Calculated properties

RbMg₄P₂As (#123), +3.6% uniaxial strain along [100]
functional: PBEsol+D3(BJ)
E_strain: 8.322 meV atom⁻¹
uniaxial normal stress (compression negative): 3.132 GPa